Crystal; Case; Functional; Remark; Energy relative to AbC AccA stacking [meV per unit cell]; Interlayer gap Δz between the interfacial atomic planes [Å]; Electrostatic potential difference (vacuum above minus vacuum below) [mV]
bilayer of GaSe-type Ga2SSe (Se-Ga-Ga-S from the bottom) on ZrS2 in AbC CbbC stacking; stacking order: bottom → top, anions: uppercase, in-plane lattices: strained to match; LDA; not checked against measurements; 62.91; 3.507; 63.5